First-principles data

TlAg₂CeBr₆ (R3) was studied in r2SCAN+U, where its m_e* (DOS) equals 37 m_e, its CB effective density of states at 300 K equals 5.6e+21 cm⁻³, its energy offset of the next same-spin conduction band equals 0.00 eV, its separation between E_c↑ and E_c↓ equals 0.62 eV, its effective mass of a hole (m*_h) equals 10 m_e and its valence band DOS mass equals 14 m_e. Bi2ZnO4 (P42/mbc) was studied in r2SCAN meta-GGA, where its m_e* (DOS) equals 4.9 m_e, its CB effective density of states at 300 K equals 2.7e+20 cm⁻³, its energy distance from the lowest conduction band to the next equals 0.00 eV, its effective mass of a hole (m*_h) equals 5.0 m_e, its valence band DOS mass equals 15 m_e and its N_V (300 K) equals 1.5e+21 cm⁻³. CsICl₂ (cesium dichloroiodide) (R-3m) was studied in r2SCAN+rVV10, where its m_e* (DOS) equals 1.8 m_e, its CB effective density of states at 300 K equals 6.1e+19 cm⁻³, its energy distance from the lowest conduction band to the next equals 2.18 eV, its effective mass of a hole (m*_h) equals 3.3 m_e, its valence band DOS mass equals 5.7 m_e and its N_V (300 K) equals 3.4e+20 cm⁻³. LiSrPuO₅ (C2/c) was studied in r2SCAN meta-GGA, where its m_e* (DOS) equals 7.0 m_e, its CB effective density of states at 300 K equals 4.6e+20 cm⁻³, its energy offset of the next same-spin conduction band equals 0.04 eV, its effective mass of a hole (m*_h) equals 3.1 m_e, its valence band DOS mass equals 3.7 m_e and its N_V (300 K) equals 1.8e+20 cm⁻³. Within r2SCAN+rVV10, Ba₃InS₄Cl (I4/mcm) is found to have a m_e* (DOS) of 0.51 m_e, a CB effective density of states at 300 K of 9.2e+18 cm⁻³, an energy distance from the lowest conduction band to the next of 0.36 eV, an effective mass of a hole (m*_h) of 1.2 m_e, a valence band DOS mass of 1.2 m_e and a N_V (300 K) of 3.4e+19 cm⁻³. Within r2SCAN meta-GGA, Sr2RuSbO6 (P21/c) is found to have a m_e* (DOS) of 4.5 m_e, a CB effective density of states at 300 K of 2.4e+20 cm⁻³, an energy offset of the next same-spin conduction band of 0.05 eV, an effective mass of a hole (m*_h) of 12 m_e, a valence band DOS mass of 14 m_e and a N_V (300 K) of 1.2e+21 cm⁻³. Within r2SCAN+rVV10, yellow-phase RbSnI3 (Pnma) is found to have a m_e* (DOS) of 1.5 m_e, a CB effective density of states at 300 K of 4.6e+19 cm⁻³, an energy distance from the lowest conduction band to the next of 0.00 eV, an effective mass of a hole (m*_h) of 0.94 m_e, a valence band DOS mass of 1.5 m_e and a N_V (300 K) of 4.6e+19 cm⁻³. Within r2SCAN+rVV10, Tl3BiI4Br2 (C2) is found to have a m_e* (DOS) of 1.3 m_e, a CB effective density of states at 300 K of 3.7e+19 cm⁻³, an energy distance from the lowest conduction band to the next of 0.17 eV, an effective mass of a hole (m*_h) of 0.63 m_e, a valence band DOS mass of 0.62 m_e and a N_V (300 K) of 1.2e+19 cm⁻³. Within r2SCAN+U, CrTaO₄ (chromium tantalate) (C2/m) is found to have a m_e* (DOS) of 2.1 m_e, a CB effective density of states at 300 K of 7.8e+19 cm⁻³, an energy offset of the next same-spin conduction band of 0.09 eV, an effective mass of a hole (m*_h) of 1.6 m_e, a valence band DOS mass of 2.5 m_e and a N_V (300 K) of 9.8e+19 cm⁻³. Within r2SCAN+rVV10, Ag₃TaTe₂Se₂ (Cmm2) is found to have a m_e* (DOS) of 1.3 m_e, a CB effective density of states at 300 K of 3.9e+19 cm⁻³, an energy distance from the lowest conduction band to the next of 0.42 eV, an effective mass of a hole (m*_h) of 0.56 m_e, a valence band DOS mass of 0.57 m_e and a N_V (300 K) of 1.1e+19 cm⁻³. LiPdRhO4 (Imma) was studied in r2SCAN meta-GGA, where its m_e* (DOS) equals 0.69 m_e, its CB effective density of states at 300 K equals 1.4e+19 cm⁻³, its energy distance from the lowest conduction band to the next equals 0.40 eV, its effective mass of a hole (m*_h) equals 1.9 m_e, its valence band DOS mass equals 2.0 m_e and its N_V (300 K) equals 6.9e+19 cm⁻³. Within r2SCAN+rVV10, CsPuSe2 (R-3m) is found to have a m_e* (DOS) of 13 m_e, a CB effective density of states at 300 K of 1.1e+21 cm⁻³, an energy offset of the next same-spin conduction band of 0.03 eV, a separation between E_c↑ and E_c↓ of 0.83 eV, an effective mass of a hole (m*_h) of 0.54 m_e and a valence band DOS mass of 0.50 m_e.